Simulation summary

Q: What does r2SCAN with a full core hole give for an O atom (neighbours Ga at 2.01 Å (which has 4 O), Zn at 2.05 Å (4 O), Zn at 2.06 Å (4 O), In at 2.23 Å (6 O); 2.28 Å from the defect) at an O vacancy (charge +2; the missing O was bonded to 2 Ga and 2 Zn; nearest metals Ga at 1.7 Å, Zn at 2.1 Å, Ga at 2.5 Å, Zn at 2.7 Å and Ga at 3.1 Å) in low-density non-crystalline InGaZnO4 (mass density 4.75 g/cm³) (broadening of 1 eV, energy axis shifted so the ZnO peak matches experiment) (remark: such values missed their lab check; a learned potential made the glass; includes a lasting rearrangement of the glass)?
A: The O K-edge XANES onset energy at σ = 0.25 Mb is 531.86 eV, the O K-edge absorption centroid position in the 528–548 eV window is 538.07 eV, the 1st peak energy in O K-XANES (of 2 peaks) is 533.1 eV and the O K-edge absorption peak energy (2nd of 2 peaks) is 536.0 eV.

Task: estimate the r2SCAN with a full core hole result for an O atom (neighbours Zn at 2.01 Å (which has 5 O), In at 2.10 Å (6 O), In at 2.18 Å (6 O), In at 2.23 Å (6 O)) in non-crystalline In-Zn oxide of metal composition In:Zn = 2:1 (pristine structure from quench run 4, 1 eV line broadening, absolute energy scale set by the measured peak of ZnO) (remark: such values missed their lab check; a learned potential made the glass).
Answer: O K-edge XANES onset energy at σ = 0.25 Mb 531.76 eV, O K-edge absorption centroid position in the 528–548 eV window 538.25 eV, 1st peak energy in O K-XANES (of 2 peaks) 534.3 eV and O K-edge absorption peak energy (2nd of 2 peaks) 537.5 eV

Q: What does LAK with a full core hole on r2SCAN geometries give for an O atom (neighbours Ga at 1.85 Å (which has 4 O), Zn at 1.92 Å (4 O), Zn at 1.94 Å (4 O)) in amorphous Ga-Zn oxide (Ga:Zn = 1:2) (defect-free, quenched sample 1, 1 eV broadening, energy scale calibrated to ZnO's measured peak) (remark: such values missed their lab check; a learned potential made the glass)?
A: The O K-edge XANES onset energy at σ = 0.25 Mb is 532.05 eV, the O K-edge absorption centroid position in the 528–548 eV window is 538.69 eV, the 1st peak energy in O K-XANES (of 5 peaks) is 533.3 eV, the O K-edge absorption peak energy (2nd of 5 peaks) is 535.9 eV, the energy position of peak 3 of 5 in the O K-edge absorption spectrum is 539.7 eV and the location of the 4th of 5 maxima in the O K-edge absorption cross-section is 541.9 eV.

Q: What does r2SCAN with half a core hole give for an O atom (neighbours Ga at 1.82 Å (which has 4 O), In at 2.07 Å (6 O), In at 2.19 Å (5 O)) in non-crystalline In-Ga oxide of metal composition In:Ga = 2:1 (defect-free, quenched sample 4, rearranged to a lower-energy structure, broadened by 1 eV, energy axis aligned to the experimental ZnO peak) (remark: such values missed their lab check; a learned potential made the glass)?
A: The O K-edge XANES onset energy at σ = 0.25 Mb is 532.16 eV, the O K-edge absorption centroid position in the 528–548 eV window is 538.78 eV, the 1st peak energy in O K-XANES (of 4 peaks) is 533.8 eV, the O K-edge absorption peak energy (2nd of 4 peaks) is 535.8 eV, the energy position of peak 3 of 4 in the O K-edge absorption spectrum is 538.6 eV and the location of the 4th of 4 maxima in the O K-edge absorption cross-section is 543.9 eV.

Task: estimate the LAK with a full core hole on r2SCAN geometries result for an O atom (neighbours Zn at 1.91 Å (which has 4 O), Zn at 1.94 Å (4 O), Zn at 1.97 Å (4 O), Zn at 2.01 Å (4 O)) in non-crystalline In-Zn oxide of metal composition In:Zn = 1:2 (pristine structure from quench run 2, 1 eV line broadening, absolute energy scale set by the measured peak of ZnO) (remark: such values missed their lab check; a learned potential made the glass).
Answer: O K-edge XANES onset energy at σ = 0.25 Mb 532.45 eV, O K-edge absorption centroid position in the 528–548 eV window 538.81 eV, 1st peak energy in O K-XANES (of 2 peaks) 535.2 eV and O K-edge absorption peak energy (2nd of 2 peaks) 544.8 eV

Q: What does LAK with a full core hole on r2SCAN geometries give for an O atom (neighbours Ga at 1.81 Å (which has 4 O), Ga at 1.87 Å (4 O), Zn at 1.92 Å (4 O); 2.65 Å from the defect) at an O vacancy (charge 0; the missing O was bonded to 1 In, 2 Ga and 1 Zn; nearest metals In at 1.6 Å, Ga at 1.7 Å, Ga at 2.3 Å, Zn at 2.8 Å and Ga at 3.4 Å) in amorphous indium gallium zinc oxide with an atomic ratio of In:Ga:Zn = 2:3:1 (broadening of 1 eV, energy axis shifted so the ZnO peak matches experiment) (remark: such values missed their lab check; a learned potential made the glass)?
A: The O K-edge XANES onset energy at σ = 0.25 Mb is 532.38 eV, the O K-edge absorption centroid position in the 528–548 eV window is 538.76 eV, the 1st peak energy in O K-XANES (of 4 peaks) is 534.7 eV, the O K-edge absorption peak energy (2nd of 4 peaks) is 536.5 eV, the energy position of peak 3 of 4 in the O K-edge absorption spectrum is 539.1 eV and the location of the 4th of 4 maxima in the O K-edge absorption cross-section is 546.3 eV.

Q: What does LAK with a full core hole on r2SCAN geometries give for an O atom (neighbours Ga at 1.84 Å (which has 4 O), Zn at 1.91 Å (4 O), Zn at 1.92 Å (5 O)) in amorphous In-Ga-Zn oxide (In:Ga:Zn = 3:2:1) (defect-free, quenched sample 4, 1 eV broadening, energy scale calibrated to ZnO's measured peak) (remark: such values missed their lab check; a learned potential made the glass)?
A: The O K-edge XANES onset energy at σ = 0.25 Mb is 532.07 eV, the O K-edge absorption centroid position in the 528–548 eV window is 538.55 eV, the 1st peak energy in O K-XANES (of 3 peaks) is 534.7 eV, the O K-edge absorption peak energy (2nd of 3 peaks) is 537.7 eV and the energy position of peak 3 of 3 in the O K-edge absorption spectrum is 542.6 eV.

Q: What does LAK with a full core hole on r2SCAN geometries give for an O atom (neighbours Ga at 1.87 Å (which has 4 O), Zn at 1.93 Å (4 O), In at 2.23 Å (6 O); 1.43 Å from the defect) at an O vacancy (charge +2; the missing O was bonded to 2 Ga and 1 Zn; nearest metals Zn at 2.0 Å, Ga at 2.3 Å, Ga at 2.6 Å, In at 3.0 Å and Ga at 3.7 Å) in amorphous indium gallium zinc oxide with an atomic ratio of In:Ga:Zn = 1:4:1 (broadening of 1 eV, energy axis shifted so the ZnO peak matches experiment) (remark: such values missed their lab check; a learned potential made the glass; includes a lasting rearrangement of the glass)?
A: The O K-edge XANES onset energy at σ = 0.25 Mb is 531.82 eV, the O K-edge absorption centroid position in the 528–548 eV window is 537.96 eV, the 1st peak energy in O K-XANES (of 3 peaks) is 534.8 eV, the O K-edge absorption peak energy (2nd of 3 peaks) is 537.1 eV and the energy position of peak 3 of 3 in the O K-edge absorption spectrum is 545.3 eV.

Q: What does r2SCAN with half a core hole give for an O atom (neighbours Ga at 1.87 Å (which has 4 O), Ga at 1.93 Å (4 O), Ga at 1.95 Å (5 O); 2.26 Å from the defect) at an O vacancy (charge 0; the missing O was bonded to 1 In and 2 Ga; nearest metals Ga at 1.6 Å, Ga at 2.1 Å, In at 2.2 Å, Ga at 3.0 Å and Ga at 3.3 Å) in non-crystalline In-Ga oxide of metal composition In:Ga = 1:5 (broadening of 1 eV, energy axis shifted so the ZnO peak matches experiment) (remark: such values missed their lab check; a learned potential made the glass)?
A: The O K-edge XANES onset energy at σ = 0.25 Mb is 532.41 eV, the O K-edge absorption centroid position in the 528–548 eV window is 539.28 eV, the 1st peak energy in O K-XANES (of 3 peaks) is 535.0 eV, the O K-edge absorption peak energy (2nd of 3 peaks) is 537.1 eV and the energy position of peak 3 of 3 in the O K-edge absorption spectrum is 540.1 eV.

Task: estimate the r2SCAN with half a core hole result for an O atom (neighbours Ga at 1.83 Å (which has 4 O), Zn at 1.97 Å (3 O), In at 2.13 Å (4 O); 2.75 Å from the defect) at an O vacancy (charge 0; the missing O was bonded to 2 In and 1 Zn; nearest metals In at 1.7 Å, In at 1.9 Å, Zn at 2.0 Å, Zn at 2.9 Å and Ga at 3.6 Å) in amorphous indium gallium zinc oxide with an atomic ratio of In:Ga:Zn = 2:1:2 (broadening of 1 eV, energy axis shifted so the ZnO peak matches experiment) (remark: such values missed their lab check; a learned potential made the glass).
Answer: O K-edge XANES onset energy at σ = 0.25 Mb 531.60 eV, O K-edge absorption centroid position in the 528–548 eV window 538.39 eV, 1st peak energy in O K-XANES (of 2 peaks) 536.6 eV and O K-edge absorption peak energy (2nd of 2 peaks) 544.3 eV

Q: What does r2SCAN with a full core hole give for an O atom (of a hydroxyl; neighbours Ga at 1.87 Å (which has 4 O), In at 2.17 Å (6 O); H at 0.983 Å; 0.98 Å from the defect) at interstitial H (charge +1; as a hydroxyl; nearest metals Ga at 2.3 Å, In at 2.6 Å, In at 2.8 Å, Ga at 3.1 Å and In at 3.2 Å) in amorphous In-Ga-Zn oxide (In:Ga:Zn = 2:1:1) (1 eV broadening, energy scale calibrated to ZnO's measured peak) (remark: such values missed their lab check; a learned potential made the glass; includes a lasting rearrangement of the glass)?
A: The O K-edge XANES onset energy at σ = 0.25 Mb is 533.95 eV, the O K-edge absorption centroid position in the 528–548 eV window is 539.41 eV and the position of the only O K-edge absorption peak is 537.1 eV.

Task: estimate the LAK with a full core hole on r2SCAN geometries result for an O atom (neighbours Ga at 1.82 Å (which has 4 O), Ga at 2.07 Å (6 O), In at 2.12 Å (6 O)) in non-crystalline In-Ga oxide of metal composition In:Ga = 1:2 (pristine structure from quench run 2, 1 eV line broadening, absolute energy scale set by the measured peak of ZnO) (remark: such values missed their lab check; a learned potential made the glass).
Answer: O K-edge XANES onset energy at σ = 0.25 Mb 531.89 eV, O K-edge absorption centroid position in the 528–548 eV window 538.47 eV, 1st peak energy in O K-XANES (of 3 peaks) 533.4 eV, O K-edge absorption peak energy (2nd of 3 peaks) 535.6 eV and energy position of peak 3 of 3 in the O K-edge absorption spectrum 540.1 eV

Task: estimate the r2SCAN with a full core hole result for an O atom (of a hydroxyl; neighbours Zn at 2.00 Å (which has 4 O), Zn at 2.04 Å (4 O), In at 2.46 Å (6 O); H at 0.995 Å; 1.0 Å from the defect) at interstitial H (charge +1; as a hydroxyl; nearest metals Zn at 2.5 Å, Zn at 2.5 Å, Zn at 2.6 Å, In at 2.7 Å and In at 3.2 Å) in amorphous indium gallium zinc oxide with an atomic ratio of In:Ga:Zn = 2:1:3 (broadening of 1 eV, energy axis shifted so the ZnO peak matches experiment) (remark: such values missed their lab check; a learned potential made the glass; includes a lasting rearrangement of the glass).
Answer: O K-edge XANES onset energy at σ = 0.25 Mb 533.48 eV, O K-edge absorption centroid position in the 528–548 eV window 539.19 eV, 1st peak energy in O K-XANES (of 2 peaks) 535.8 eV and O K-edge absorption peak energy (2nd of 2 peaks) 539.2 eV

Task: estimate the LAK with a full core hole on r2SCAN geometries result for an O atom (of a hydroxyl; neighbours Ga at 1.92 Å (which has 5 O), In at 2.08 Å (5 O); H at 0.980 Å; 0.98 Å from the defect) at interstitial H (charge +1; as a hydroxyl; nearest metals Zn at 2.3 Å, Ga at 2.5 Å, In at 2.6 Å, In at 3.4 Å and In at 3.4 Å) in amorphous indium gallium zinc oxide with an atomic ratio of In:Ga:Zn = 4:1:1 (broadening of 1 eV, energy axis shifted so the ZnO peak matches experiment) (remark: such values missed their lab check; a learned potential made the glass; includes a lasting rearrangement of the glass).
Answer: O K-edge XANES onset energy at σ = 0.25 Mb 533.42 eV, O K-edge absorption centroid position in the 528–548 eV window 539.49 eV, 1st peak energy in O K-XANES (of 2 peaks) 536.9 eV and O K-edge absorption peak energy (2nd of 2 peaks) 538.8 eV

Q: What does r2SCAN with a full core hole give for an O atom (neighbours Zn at 2.03 Å (which has 4 O), In at 2.08 Å (5 O), Zn at 2.09 Å (5 O), In at 2.20 Å (6 O)) in amorphous In-Ga-Zn oxide (In:Ga:Zn = 1:3:6) (defect-free, quenched sample 5, 1 eV broadening, energy scale calibrated to ZnO's measured peak) (remark: such values missed their lab check; a learned potential made the glass)?
A: The O K-edge XANES onset energy at σ = 0.25 Mb is 531.55 eV, the O K-edge absorption centroid position in the 528–548 eV window is 538.31 eV, the 1st peak energy in O K-XANES (of 2 peaks) is 534.0 eV and the O K-edge absorption peak energy (2nd of 2 peaks) is 538.6 eV.

Task: estimate the r2SCAN with a full core hole result for an O atom (neighbours Ga at 1.79 Å (which has 4 O), Zn at 1.94 Å (5 O), Ga at 1.97 Å (6 O)) in non-crystalline Ga-Zn oxide of metal composition Ga:Zn = 5:1 (pristine structure from quench run 3, 1 eV line broadening, absolute energy scale set by the measured peak of ZnO) (remark: such values missed their lab check; a learned potential made the glass).
Answer: O K-edge XANES onset energy at σ = 0.25 Mb 532.00 eV, O K-edge absorption centroid position in the 528–548 eV window 538.92 eV, 1st peak energy in O K-XANES (of 4 peaks) 535.2 eV, O K-edge absorption peak energy (2nd of 4 peaks) 537.6 eV, energy position of peak 3 of 4 in the O K-edge absorption spectrum 540.2 eV and location of the 4th of 4 maxima in the O K-edge absorption cross-section 547.0 eV